Computed values

* (11-20) hexagonal MoP surface, 8.1-Å-thick slab: optB86b-vdW (remark: doubtful: it includes the strain energy of another functional's geometry) surface energy per unit area 2.78 J/m²